According to PBEsol+DMFT, Tl substituting for In in CrCo2In [Fm-3m] (1 in 8) has a maximum dynamically screened moment of a d shell in the paramagnetic state of 3.096 Bohr magnetons and a highest instantaneous on-site magnetic moment of the d electrons of 3.448 Bohr magnetons.
At the PBEsol+DMFT level, zirconium vanadium germanide (ZrVGe) [I4/mmm, tetragonal] shows a maximum dynamically screened moment of a d shell in the paramagnetic state of 0.247 Bohr magnetons, a highest instantaneous on-site magnetic moment of the d electrons of 1.881 Bohr magnetons and an effective mass enhancement of 1.231.
At the PBEsol+DMFT level, rubidium cobalt fluoride (RbCoF3) [P4/mmm, tetragonal] shows a maximum dynamically screened moment of a d shell in the paramagnetic state of 2.928 Bohr magnetons and a highest instantaneous on-site magnetic moment of the d electrons of 2.940 Bohr magnetons.
At the PBEsol+DMFT level, iron indium germanide (Fe6InGe) [P4/mmm, tetragonal] shows a maximum dynamically screened moment of a d shell in the paramagnetic state of 2.099 Bohr magnetons and a highest instantaneous on-site magnetic moment of the d electrons of 2.479 Bohr magnetons.
At the PBEsol+DMFT level, barium lanthanum ruthenium oxide (Ba2LaRuO6) [P-1, triclinic] (remark: not the ground state) shows a maximum dynamically screened moment of a d shell in the paramagnetic state of 2.394 Bohr magnetons and a highest instantaneous on-site magnetic moment of the d electrons of 2.705 Bohr magnetons.
At the PBEsol+DMFT level, a neutral Co vacancy (site 1 of 4) in NbMoCo8Al2 [P3m1] (36-atom cell) shows a maximum dynamically screened moment of a d shell in the paramagnetic state of 0.755 Bohr magnetons and a highest instantaneous on-site magnetic moment of the d electrons of 1.829 Bohr magnetons.
At the PBEsol+DMFT level, the (11-20) face of manganese iridium nitride (Mn2IrN) [P-6m2, hexagonal] (9.2 Å film) shows a maximum dynamically screened moment of a d shell in the paramagnetic state of 3.618 Bohr magnetons and a highest instantaneous on-site magnetic moment of the d electrons of 3.791 Bohr magnetons.
At the PBEsol+DMFT level, a neutral vacancy on the Ge sublattice (V_Ge) in chromium nickel germanide (CrNiGe) [Cmcm, orthorhombic] (24-atom cell) shows a maximum dynamically screened moment of a d shell in the paramagnetic state of 3.123 Bohr magnetons and a highest instantaneous on-site magnetic moment of the d electrons of 3.463 Bohr magnetons.